Simulation summary

1. Cu(111)/Y2SiO5(001): r2SCAN+rVV10 with HSE06 band edges ΦBn 3.44 eV
2. monolayer TiS3 on Ir(111): r2SCAN+rVV10 with HSE06 band edges (remark: the sheet didn't stay whole; this method failed a lab check: a barrier's change between two contacts, against spectra) ΦBn 0.168 eV, ΦBp 0.947 eV
3. I4/mmm TiGa3(001) on P63mc BeO(10-10): r2SCAN+rVV10 with HSE06 band edges (remark: this method failed a lab check: a barrier's change between two metals on one substrate) ΦBn 4.77 eV, ΦBp 4.83 eV
4. PdSb2 on 6H-SiC(0001): r2SCAN with HSE06 band edges (remark: this method failed its lab check) ΦBn 1.34 eV, ΦBp 1.57 eV
5. W(110) (Im-3m) contact to SnSe(010) (Cmcm): r2SCAN+rVV10 with HSE06 band edges (remark: this method failed a lab check: a barrier's change between two metals on one substrate) ΦBn 0.51 eV, ΦBp -0.02 eV
6. boron impurity replacing silicon at the interface between type-B CoSi2(111) and Si(111), 1.95×10¹⁴ per cm²: HSE06 (remark: another sort of site lies lower; the Fermi level reaches a band edge; a lone dopant may differ; an idealized interface; the same calculation in r2SCAN failed its lab check) ΦBn 1.16 eV, p-type Schottky barrier height 0.00 eV
7. Rh(111)/YAlO3(100): r2SCAN+rVV10 with HSE06 band edges ΦBn 3.74 eV
8. Cu3Sn(001) (Pmmn) contact to AuBr(001) (P4_2/ncm): r2SCAN+rVV10 with HSE06 band edges (remark: this method failed a lab check: a barrier's change between two metals on one substrate) ΦBn 1.25 eV, ΦBp 1.25 eV